Simulation summary

Q: What does PBEsol give for MgLi intermetallic (#221) (lattice fixed to that of MgAg)?
A: The density of states within about 0.2 eV of the Fermi level is 0.389 states/eV per atom, the mean Fermi velocity is 9.059 10⁵ m/s, the shear modulus (Hill average) is 22.94 GPa, the Young's modulus (Hill average) is 57.95 GPa, the elastic constant C11 is 56.54 GPa and the elastic constant C12 is 32.97 GPa.

Task: estimate the optB88-vdW result for a free-standing 2D crystal of Zr2P2ClBr (remark: doubtful).
Answer: ionization potential 4.31 eV

Q: What does SevenNet-l3i5 (machine-learned potential) give for Fe2PtCo intermetallic (#47)?
A: The volume is 12.4 Å³ per atom.

Q: What does revPBE give for TaNbW2 intermetallic (#10) (under uniaxial strain of -3% in the [100] direction)?
A: The density of states within about 0.2 eV of the Fermi level is 0.657 states/eV per atom.

Task: estimate the PET-OMAD-S (machine-learned potential) result for Bi3Sb (R3m) (+1% biaxial strain in the (0001) plane).
Answer: lowest optical phonon at the zone centre (negative if imaginary) 48.80 cm⁻¹

Task: estimate the mBJ result for rhombohedral KNbO3 (under uniaxial strain of -1% in the [11-20] direction).
Answer: calculated band gap 2.72 eV

Task: estimate the r²SCAN+rVV10 result for α-NiS (#194).
Answer: density of states within about 0.2 eV of the Fermi level 0.635 states/eV per atom and mean Fermi velocity 3.533 10⁵ m/s

Q: What does PBEsol give for strontium copper iron oxide (Sr3CuFe2O6) (#123) ((001) biaxial strain, ε = -0.8%)?
A: The net magnetic moment is 0.48 μB per atom.

Q: What does MACE-MPA-0 (machine-learned potential) give for MgPb intermetallic (#51) (ε_biax = +3% in the (001) plane, all other strains zero) (remark: without LO-TO splitting)?
A: The highest zone-center phonon frequency is 145 cm⁻¹.

Q: What does r2SCAN give for ScVSiGe (#26)?
A: The density of states within about 0.2 eV of the Fermi level is 0.352 states/eV per atom.

Q: What does PBEsol give for ScAlN2 (P4/mmm) (remark: without LO-TO splitting)?
A: The highest zone-center phonon frequency is 630 cm⁻¹.

Q: What does rev-vdW-DF2 give for molybdenum vanadium sulfide (MoVS4) (#187)?
A: The net magnetic moment is 0.12 μB per atom.